DFT results

Crystal  Symmetry  Case  Theory  Remark  Result
cubic ordered Ga0.875Al0.125As  F-43m  germanium replacing gallium (Ge_Ga), ordered compound, not a random alloy, Wyckoff site 4a, 4 × As at d_avg = 2.46 Å, Δμ_i = 0 for every element i (relative to the pure element)  HSE06  not checked against measurements  energy of defect formation with the Fermi level at the gap centre 1.07 eV; ground-state defect charge for E_F − E_V = E_g/2 1 e; defect formation energy at the valence band maximum (q = +1) 0.33 eV
rhombohedral BaTiO3  -  molybdenum replacing barium (Mo_Ba), using elemental reference phases for the atomic chemical potentials  r²SCAN with HSE06 band edges  not checked against measurements  energy of defect formation with the Fermi level at the gap centre 4.14 eV; ground-state defect charge for E_F − E_V = E_g/2 4 e
cubic ordered AlSb0.75As0.25  P-43m  germanium replacing aluminum (Ge_Al), ordered alloy, chemical potentials referenced to the elemental phases  r²SCAN+rVV10 with HSE06 band edges  not checked against measurements  energy of defect formation with the Fermi level at the gap centre 1.11 eV; ground-state defect charge for E_F − E_V = E_g/2 1 e
rutile MgF2  -  interstitial nickel (Ni_i), using elemental reference phases for the atomic chemical potentials  HSE06  a lower state may be missing; a hybrid suits this metal reservoir poorly; not checked against measurements  energy of defect formation with the Fermi level at the gap centre 2.32 eV; ground-state defect charge for E_F − E_V = E_g/2 2 e; defect formation energy at the valence band maximum (q = +2) -7.14 eV; defect formation energy at the valence band maximum (q = +1) -2.05 eV; defect formation energy at the valence band maximum (q = 0) 5.55 eV; defect formation energy at the valence band maximum (q = -1) 14.38 eV